Computed values

At the r²SCAN level, MgLa3O [Pm-3m] shows a density of electronic states g(E) within roughly 0.4 eV on either side of the Fermi level of 0.826 states/eV per atom.
According to TASK, LuY2La3O9 [P3m1, trigonal] has a calculated maximum gap around the Fermi energy of 3.411 eV and a calculated gap between the highest occupied and lowest unoccupied levels of 3.411 eV.
According to PBEsol, vanadium on the Mo site (next to 4 Nb and 4 W) in Mo4W2Nb3 [P-3m1, trigonal] (on 1 of 16 sublattice sites) has a ΔE_sub of 0.08 eV.
At the rev-vdW-DF2 level, PtTiZrHfS8 [P2/m, monoclinic] shows a strong-absorption onset (α = 10 μm⁻¹) of 1.067 eV, a reflectance at 589 nm of 45.25 %, a real part of the complex refractive index at 589 nm of 4.159, a k (589 nm) of 1.941, a real part of the complex refractive index at 193 nm of 1.968 and a k (193 nm) of 1.716.
At the r²SCAN level, the neutral Pt_Mg defect in Pt2MgSi2 [C2/m, monoclinic] (supercell size: 30 atoms) shows an average outward displacement of the defect's nearest neighbors of 0.001 Å and a maximum host-atom displacement Δr_max of 0.125 Å.
At the r²SCAN+SOC level, TaZr2C2 [C2/c, monoclinic] shows a density of electronic states g(E) within roughly 0.4 eV on either side of the Fermi level of 0.367 states/eV per atom.
According to PBEsol, PtMo12Si3 [Pmmm, orthorhombic] has a density of electronic states g(E) within roughly 0.4 eV on either side of the Fermi level of 0.518 states/eV per atom.
According to LDA, the (1 1 0) surface of CuNi2W [P4/mmm, tetragonal] (film 3.8 angstroms in thickness) has a density of electronic states g(E) within roughly 0.2 eV on either side of the Fermi level of 1.029 states/eV per atom.